Calculated properties

Task: estimate the r²SCAN molecular dynamics result for the recoil ejection of Cl from the surface of initially bare amorphous InGaZnO4, then modified (added HCl: 0.9 per nm²) (kick along the outward normal to the Cl atom, which has 2 Cl-Zn bonds to the surface and is outermost, 1.16 nm² cell at 0 K) (remark: not checked against measurements; a learned potential made the glass).
Answer: estimated outward translational energy of the desorbed Cl atom after a recoil of 6.841 eV 2.13 eV